First-principles data

Formula & Space group & System & Method & Remark & Result \\
\hline
fluorinated wurtzite ZnO(10-10), with 11.9 F per nm² & - & top Zn atom (originally bonded to 4 F and 1 O) carrying 1 PEt3, 1.34 nm² cell & r2SCAN+rVV10 & a state may be metastable; the surface is metastable, as it has a lower form & Zn Bader charge 1.23 e; total Bader charge of the ligands 0.37 e; outward displacement of the Zn atom 0.05 Å; shortest bond length between the Zn atom and the surface 1.99 Å; remaining surface coordination of the Zn atom, ligands excluded 4 \\
dissociation of adsorbed PO into adsorbed O and P on Rh(111) & - & - & RPBE//rev-vdW-DF2 & not checked against measurements & reaction energy with each species adsorbed separately 0.50 eV \\
single Cu adatom on one pseudomorphic layer of Pt grown on Ru(0001) & - & - & transition-state theory on RPBE with r2SCAN+rVV10's prefactor & not checked against measurements; the added element's arrangement is assumed & k$_{hop}$ per path along the easiest direction (T = 25 °C) 2.5e+10 s⁻¹; k$_{hop}$ per path along the easiest direction (T = 100 °C) 6.2e+10 s⁻¹ \\
SiH$_3$/α-cristobalite SiO$_2$(101), surface groups: 2.4 OSiMe3 nm⁻² + 2.4 OH nm⁻² & - & coverage 0.61 per nm², intact & RPBE-D3//r2SCAN+rVV10 & not checked against measurements; distant slab atoms move, so it may depend on the cell's size; one of several forms of this termination; at best metastable, as a reacted form is lower in r2SCAN+rVV10 & adsorption energy E$_{ads}$ (negative = exothermic) -0.16 eV \\
hydroxylated monoclinic HfO$_2$ (-111) facet with 2.3 terminal OH and 2.3 μ-OH groups per nm² & - & I atom (in HfI2; bonded to Hf, and to Hf of the surface; accepting an H bond from O) of the adsorbed product of the step O-H* + O-HfI3* → (O)2HfI2* + HI (earlier: HfI4 binds at O-H and loses I as HI), coverage 0.76 per nm² & HSE06 ΔSCF on r2SCAN+rVV10 geometries & not checked against measurements; the product may have lower forms & I 3d5/2 binding energy shift relative to I bonded to Hf in gas-phase HfI$_4$ -2.24 eV \\
YIrGe$_2$ & #71 & r2SCAN structure, axes a < b < c & LAK & - & resistivity–mean free path product for transport along a, constant-λ approximation 13.4 ×10⁻¹⁶ Ω m²; (ρ₀λ)_b, constant mean free path 51.1 ×10⁻¹⁶ Ω m²; ρ₀λ product along c (constant mean free path approximation) 45.0 ×10⁻¹⁶ Ω m²; resistivity × mean free path (constant MFP, based on direction-averaged conductivity) 25.8 ×10⁻¹⁶ Ω m² \\
aqueous cleavage of the Si-Si bond of Si(SiH3)(CH3)(OH)-SiH3 (a cluster model of silicon with carbon) by OH⁻ & - & 3 further explicit waters, etchant at 1 mol/L, an alternative to the lowest path found, direct path with no adduct & PBE0-D3(BJ)/SMD//B3LYP-D4 & this method missed its lab check & activation free energy at 25 °C (largest rise from the reactants or any earlier minimum) 70.5 kJ/mol \\
H⁺ dissociation from aqueous [VO(O$_2$)(OH)$_2$]⁻ to form [VO$_2$(O$_2$)(OH)]²⁻ & - & ligand, in any protonation state: peroxide & ωB97M-V/SMD//B3LYP-D4 with 12 explicit outer waters & this method missed its lab check; the method's mean absolute error on like measurements is 1.6 log units & pKa value at 25 °C 6.2; standard Gibbs energy of reaction (Δ$_r$G°) at 25 °C 35.2 kJ/mol \\
c-Si & - & In–S defect pair (In$_{\mathrm{Si}}$–S$_{\mathrm{Si}}$), charge +1 & r2SCAN & such values missed their lab check; one k-point can split like atoms by about 0.3 eV; the frozen core may make Si's shifts 10 to 20% too large & mean initial-state Si 2p binding energy shift of 3 atoms at 3.0 Å from the defect centre, relative to the pristine crystal 1.31 eV; mean initial-state Si 2p binding energy shift of 3 atoms at 3.2 Å from the defect centre, relative to the pristine crystal -0.15 eV; mean initial-state Si 2p binding energy shift of 5 atoms at 4.0 Å from the defect centre, relative to the pristine crystal 0.42 eV; silicon 2p initial-state chemical shift in binding energy, referenced to the perfect lattice and averaged over the 3 atoms in the lower-valued of 2 distinct sets lying 4.9 Å from the centre of the defect 0.15 eV; mean Si 2p BE shift vs. defect-free bulk in the initial-state approximation (3 atoms 4.9 Å from the defect centre, higher-valued of 2 groups at this distance) 0.38 eV \\
gaseous SiMe3(StBu)⁺ & - & doublet, cation of: (tert-butanethiolato)trimethylsilane & ωB97X-D3(BJ) & - & Si–C interatomic distance (central atom to ligand) 1.851 Å; Si–S distance 2.276 Å; smallest carbon–silicon–carbon angle 114 deg; largest ∠C–Si–C 116 deg; smallest ∠(C–Si–S) 98 deg; maximum C-Si-S angle 109 deg \\
pair of neutral Mg and Ge atoms in vacuum & - & lowest electronic state found, head-on collision, by centre-of-mass energy & scalar-relativistic ωB97M-V & not checked against measurements & closest-approach distance at 1 eV 1.984 Å; closest-approach distance at 3 eV 1.807 Å; closest-approach distance at 10 eV 1.517 Å; closest-approach distance at 30 eV 1.195 Å; closest-approach distance at 100 eV 0.898 Å; closest-approach distance at 300 eV 0.680 Å \\
metal-insulator-metal stack (amorphous HfO$_2$, Ti$_3$AlC(001) electrodes) & - & Hf atom (bonded to 5 O at 2.05 to 2.32 Å, 1 Al at 2.76 Å and 1 Ti at 2.84 Å; 1.8 Å into the amorphous HfO2 from the electrode's outer plane) in a stack & PBEsol ΔSCF on r2SCAN geometries & atoms' shifts narrowly missed their lab check; one small model of the interface; the stack's own moments are left out; a final state screened by an electron from the metal, up to 1 eV under the poorly screened one; the oxide's binding energies are probably too high & Hf 4f chemical shift with respect to HfF$_4$ vapour (solid's binding energy from the Fermi level, vapour's from the vacuum level) -9.92 eV \\